Calculated properties

We ran HSE06 (relaxed in HSE06) on interstitial H in amorphous InGaZnO4 (168-atom sample no. 7, Fermi level at the conduction band minimum, against ½H2) (remark: a learned potential made the glass; not checked against measurements; includes a lasting rearrangement of the glass) and found that its most-stable-site formation energy (charge -1, OH plus two adjacent trapped electrons) is -0.05 eV.